Pt3S2Se4 (space group C2/m), -0.8% biaxial strain in the (001) plane by PBE+D3(BJ) → lowest zone-centre optic mode frequency (negative when imaginary) 95.62 cm-1
PdPt (space group P4/mmm), using the PdNi cell parameters by PBEsol → lowest zone-centre optic mode frequency (negative when imaginary) 225.1 cm-1
PTa (space group P-6m2), under biaxial strain of +1.2% in the (0001) plane by PET-OMat-S (machine-learned potential) → lowest zone-centre optic mode frequency (negative when imaginary) 330.6 cm-1
CaO2Pb (space group P-6m2) by PBE → lowest zone-centre optic mode frequency (negative when imaginary) 81.97 cm-1
In5AlP6 (space group Pm) by SevenNet-0 (machine-learned potential) → lowest zone-centre optic mode frequency (negative when imaginary) 57.38 cm-1
Au2Na (space group Fd-3m), (001) biaxial strain, ε∥ = -1.5%, ε⊥ = 0 by PBEsol → lowest zone-centre optic mode frequency (negative when imaginary) 51.80 cm-1
C2ScV (space group R-3m) by PBE → lowest zone-centre optic mode frequency (negative when imaginary) 193.2 cm-1
O3SSr (space group P21/m) by SevenNet-0 (machine-learned potential) → lowest zone-centre optic mode frequency (negative when imaginary) 82.17 cm-1
Ga2SeTe (space group P-6m2), P = 4 GPa by MACE-MPA-0+D3(BJ) (machine-learned potential) → lowest zone-centre optic mode frequency (negative when imaginary) 24.54 cm-1
α-SnO (space group P4/nmm), +1.5% biaxial strain in the (001) plane, other dimensions held by PBE+D3(BJ) → lowest zone-centre optic mode frequency (negative when imaginary) 107.3 cm-1
Ti2N2O (space group I4/mmm) by r2SCAN → lowest zone-centre optic mode frequency (negative when imaginary) 209.8 cm-1
GaGeSn2 (space group Cm) by PBE+D3 → lowest zone-centre optic mode frequency (negative when imaginary) 53.04 cm-1
CdI2-type Br2Mg by PBE+D3(BJ) → lowest zone-centre optic mode frequency (negative when imaginary) 93.34 cm-1, relative permittivity εr (electronic contribution, averaged over directions) 3.433
MoSTe, 2D slab by AM05 → lowest zone-centre optic mode frequency (negative when imaginary) 156.8 cm-1
Ag2Mg (space group Immm), -1.5% axial strain in the [001] direction by LDA → lowest zone-centre optic mode frequency (negative when imaginary) 110.3 cm-1
LuO3Y (space group P3m1) by PBE → lowest zone-centre optic mode frequency (negative when imaginary) 116.6 cm-1, relative permittivity εr (electronic contribution, averaged over directions) 4.360